DFT results

A neutral Hf vacancy (site 1 of 2) in Hf2GeSiO8 (I-4m2) (36-atom cell) was studied in HSE06@PBE (remark: doubtful: the cell, or its vacuum, may be too small for this result), where its calculated largest gap near EF equals 3.171 eV and its calculated energy gap between occupied and unoccupied states equals 3.171 eV.
the wurtzite AlN(101̄0) surface (5.4 Å film) was studied in r2SCAN+D3(BJ), where its ionization potential equals 5.92 eV. As measured, AlN (P63mc) has an ionisation energy of 9.5 eV (air-exposed epitaxial film, unchanged after sputter and anneal, synchrotron ARUPS).
the ordered Mg₀.₅Zn₀.₅O(101̄0) surface (R3̄m) (5.2 Å film) was studied in PBEsol, where its average nearest-neighbor distance ⟨dNN⟩ equals 1.916 Å, its slab thickness d between the centres of the outermost atoms equals 6.137 Å and its separation of the closest pair of atoms equals 1.755 Å.
C substituting for P in Nb4As3P (Cm) (1 in 6) was studied in rev-vdW-DF2, where its DOS within ~0.4 eV of EF equals 0.359 states/eV per atom.
Within PBE, Tl3AsSe2S (Cm) is found to have a cell volume per atom of 31.2 Å^3/atom.
LaSiGeTaO8 (I-4m2) was studied in PBE, where its cell volume per atom equals 12.5 Å^3/atom.
LiMg2Sn (Cm) was studied in PBEsol, where its DOS within ~0.2 eV of EF equals 0.319 states/eV per atom and its mean magnitude of the group velocity on the Fermi surface equals 9.222 10⁵ m/s.
Na4Ag4Se2TeS (I4mm) was studied in PW91, where its calculated bandgap equals 0.27 eV.
Within HSE06@PBE, a (112̄0) thin film of YAlO₃ (about 8 Å thick (on the ordered crystal's own axes), with Se for the outermost O) is found to have an ionization potential of 7.62 eV.
Within SevenNet-0 (machine-learned potential), the TaWMo₂(010) surface (Cmm2) (11.4 Å film) is found to have a surface energy γ of 2.45 J/m².
Within rev-vdW-DF2, a neutral W vacancy (next to 6 Ge and 4 Si) in ordered WGe₀.₇₅Si₁.₂₅ (Amm2) (24-atom cell) is found to have a DOS within ~0.4 eV of EF of 0.256 states/eV per atom.
Ba₃PbS₂O₁₀ (Cm) was studied in PW91, where its cell volume per atom equals 17.8 Å^3/atom.
the Mg₃P₂(112̄0) surface (P3̄m1) (12.4 Å film) was studied in PBEsol+D3 (remark: doubtful: it includes the strain energy of another functional's geometry), where its surface energy γ equals 1.24 J/m².
Within r²SCAN, TiMoAl₆ (C2/m) is found to have an a-axis lattice constant of 9.236 Å, a b-axis lattice constant of 3.776 Å and a lattice parameter c of 7.627 Å.
Within revTPSS, LiSi₂N₃ (Cmc2₁) (remark: doubtful: it includes the strain energy of another functional's geometry) is found to have an E_f of -1.21 eV/atom.
Within PBEsol, NbCoNiSi2 (I-4m2) is found to have a DOS within ~0.4 eV of EF of 0.637 states/eV per atom, a spin polarisation near the Fermi level of 3.20 % and a largest local spin magnetic moment μ_spin of 0.186 Bohr magnetons.
Within PBE, the (11-20) surface of Al2PAs (R3m) (7.9 Å film) (remark: doubtful: it includes the strain energy of another functional's geometry) is found to have a surface energy γ of 0.80 J/m².
ordered In₀.₇₅Ga₀.₂₅Se (P3m1) was studied in PBE+D3(BJ), where its reciprocal of the direction-averaged inverse hole effective mass equals 0.130 m_e.
Within PET-MAD-S 1.6 (machine-learned potential), ordered Cs₀.₅Rb₀.₅AgF₃ (I422) (remark: doubtful) is found to have a cell volume per atom of 17.0 Å^3/atom.
A (110) film of GaP (about 10 Å thick) was studied in r2SCAN+SOC, where its ionization potential equals 5.56 eV.
the orthorhombic ZnSiN₂(010) surface (Pna2₁) (9.4 Å film) was studied in HSE06@PBE, where its calculated bandgap equals 3.96 eV.
Within PBE0@PBE, a neutral Zn interstitial in 6H-ZnS (P63mc) (36-atom cell) is found to have a calculated energy gap between occupied and unoccupied states of 1.996 eV.
Within PET-MAD-S 1.6 (machine-learned potential), the FeSi-type RuSi(001) surface (7.1 Å film) is found to have a surface energy γ of 2.34 J/m².
Within WC, the chalcopyrite MgSiAs₂(110) surface (6.3 Å film) is found to have an E_vac − E_CBM of 4.60 eV.
the rhombohedral Sb(112̄0) surface (17.5 Å film) was studied in LDA, where its DOS within ~0.2 eV of EF equals 0.342 states/eV per atom.
the ferroelectric orthorhombic HfO₂(100) surface (10.4 Å film) was studied in r²SCAN, where its average nearest-neighbor distance ⟨dNN⟩ equals 1.995 Å, its slab thickness d between the centres of the outermost atoms equals 10.14 Å and its separation of the closest pair of atoms equals 1.952 Å.
Within rev-vdW-DF2, the TaNbC(112̄0) surface (P3m1) (6.2 Å film) is found to have a DOS within ~0.2 eV of EF of 0.931 states/eV per atom.
A neutral Ga vacancy (site 1 of 5) in Ga₅AlAs₆ (Pm) (24-atom cell, from the pure elements) was studied in PBEsol (remark: doubtful), where its defect formation energy equals 3.16 eV.
The (110) surface of CoAgAl2 (P4/mmm) (6.1 Å film) was studied in PBE, where its DOS within ~0.2 eV of EF equals 0.628 states/eV per atom and its largest local spin magnetic moment μ_spin equals 0.656 Bohr magnetons.
Within MACE-MPA-0 (machine-learned potential), the bcc K(110) surface (3.7 Å film) is found to have a surface energy γ of 0.06 J/m². As measured, K (Im-3m) has a mean surface energy of 0.12 J/m².
A neutral Sb vacancy in Co₂Sb (P4/nmm) (24-atom cell, Co-rich) was studied in MACE-MPA-0 (machine-learned potential), where its defect formation energy equals 2.36 eV.
HfPt2S6 (C2/m) was studied in PET-MAD-S 1.6+D3(BJ) (machine-learned potential), where its cell volume per atom equals 19.7 Å^3/atom.